DFT results

1. cubic CSiZr3 [Pm-3m]: DFT-r2SCAN electronic DOS in a window of about ±0.2 eV centered on the Fermi energy 0.766 states/eV per atom
2. trigonal IrNi2Ru3 [P3m1]: vdW-DF electronic DOS in a window of about ±0.2 eV centered on the Fermi energy 1.441 states/eV per atom
3. tetragonal Cu2MgSnTe4 [P-42m]: DFT-PBEsol electronic DOS in a window of about ±0.2 eV centered on the Fermi energy 0.146 states/eV per atom, VRH shear modulus G 16.89 GPa, Hill-averaged Young's modulus 45.43 GPa, elastic modulus C11 62.82 GPa, elastic modulus C12 41.67 GPa, elastic modulus C13 41.34 GPa
4. tetragonal GaZn2Zr [P4/mmm]: optB86b-vdW electronic DOS in a window of about ±0.2 eV centered on the Fermi energy 0.319 states/eV per atom, average electron speed at the Fermi level 6.265 10⁵ m/s
5. rhombohedral CuSiSr2 [R3m]: DFT-r2SCAN electronic DOS in a window of about ±0.2 eV centered on the Fermi energy 0.667 states/eV per atom, direction-averaged Drude plasma frequency 2.914 eV, in-plane Drude plasma frequency 3.545 eV, unscreened plasma frequency along c 0.588 eV, product of resistivity and electron mean free path, averaged over directions 25.12 10⁻¹⁶ Ω m², product of resistivity and electron mean free path in the ab plane 17.30 10⁻¹⁶ Ω m²
6. tetragonal Te2V3 [I4/mmm]: optB88-vdW electronic DOS in a window of about ±0.2 eV centered on the Fermi energy 0.794 states/eV per atom
7. rhombohedral HfN2VZr [R3m]: DFT (LDA) electronic DOS in a window of about ±0.2 eV centered on the Fermi energy 0.449 states/eV per atom
8. monoclinic ordered Hf0.5Ti0.5Ge0.5Si1.5 [C2]: r2SCAN-L electronic DOS in a window of about ±0.2 eV centered on the Fermi energy 0.336 states/eV per atom